Calculated properties

r2SCAN with half a core hole gives an O atom (neighbours Ga at 1.93 Å (which has 5 O), Zn at 2.09 Å (4 O), Zn at 2.09 Å (4 O), In at 2.17 Å (6 O)) in a-InGaZnO4 (low density, 4.75 g/cc) (defect-free, melt-quenched sample 7, broadened by 1 eV, energy scale aligned to the experimental peak of ZnO) (remark: not checked against measurements; a learned potential made the glass) a peak cross-section of the O K-edge absorption (1st of 2 peaks) of 1.23 Mb and a peak cross-section of the O K-edge absorption (2nd of 2 peaks) of 0.85 Mb.